Computed values

| Compound | Case | Method | Remark | Transition-state destabilisation relative to the clean surface, both energies referenced to the gas (positive = less stable) [eV] |
|---|---|---|---|---|
| AlCl3(ads) → AlCl2(ads) + Cl(ads) on iPr-dad-precovered (1.2 nm⁻²) Al/Ni-terminated NiAl(110) | 1.64 nm² cell, iPr-dad: 1,4-diisopropyl-1,4-diazabutadiene | rev-vdW-DF2 | this method missed its lab check on clean surfaces' barriers; the clean surface's cell may differ in width | -0.42 |